First-principles data

optB88-vdW//rev-vdW-DF2 run on reaction Si(CH3)(OC(CH3)(CHC(CH3)(O)))* → acac* + SiCH3* on Ru(0001), acac: acetylacetonate (remark: not checked against measurements) finished: energy change of the surface reaction, each species adsorbed on its own = 0.00 eV
r²SCAN+rVV10 run on yttrium-doped Hf₀.₅Zr₀.₅O₂ in the polar Pca2_1 phase, Y on 6.25% of cation sites with compensating V_O on 1.56% of O sites, coherent with the (001) plane of the polar phase at -2% biaxial strain, in its own most stable orientation, one SQS supercell (Hf₁₅Zr₁₅Y₂O₆₃) finished: mean Bader charge on Y atoms = 2.24 e, mean Bader charge on Hf atoms = 2.73 e, mean Bader charge on Zr atoms = 2.68 e, mean Bader charge on O atoms = -1.36 e